First-principles data

NiIrAs2Se2 (Pc, No. 7) | DFT-r2SCAN | crystallographic density Dx 8.85 g/cm3 | energy relative to competing phases 27 meV atom⁻¹ | cohesive energy 4.19 eV atom⁻¹ | Fermi-level density of states 0.17 per eV per atom
CoPt (C2/m, No. 12) | DFT-r2SCAN | shear modulus G 90 GPa | modulus of elasticity in tension 239 GPa; vs observed: CoPt (phase not stated): Young's modulus 196.13 GPa (tempered after quenching, partly ordered)
scandium(II) iodide (P-3m1, No. 164), (10-13) face | r2SCAN+D4 | surface energy per unit area 0.22 J m-2
Ru3ZnAl5 (Fdd2, No. 43) | DFT-r2SCAN | shear modulus G 80 GPa | modulus of elasticity in tension 208 GPa
Li3LaN2 (Ia-3, No. 206) | PBE0 | calculated min. direct gap 3.52 eV | crystallographic density Dx 3.96 g/cm3 | energy relative to competing phases 0 meV atom⁻¹
double perovskite Ba2NiMoO6 | DFT-r2SCAN | K0 144 GPa
BaAl2C2 (P2_1/m, No. 11) | DFT-r2SCAN | magnetic moment per atom 0.00 μB/atom
Cu15Al16Si4O40 (Cm, No. 8) | r2SCAN+U+rVV10 | formation enthalpy -2.46 eV atom⁻¹
ScInO3 (R3c, No. 161) | DFT-HSE06 | calculated min. direct gap 4.44 eV | calculated E_gap with SO coupling 4.44 eV
AsPSe3 (P21/c) | r2SCAN+D4 | volume per atom 26.1 Å^3/atom
La3AlTe6 (Cmc21) | DFT-r2SCAN | shear modulus G 17 GPa | modulus of elasticity in tension 45 GPa
CoGaAl2O6 (P2/c, No. 13) | DFT-HSE06 | calculated bandgap energy 3.92 eV